Compound	Symmetry	System	Theory	Static permittivity, as AMSET was given it	Polar phonon's effective energy [meV]
Li4AgCl5	I4/mmm	temperature: 300, carriers: electrons, doping: 19	phonons at Γ and the response to a field (r2SCAN+rVV10)	17.7	36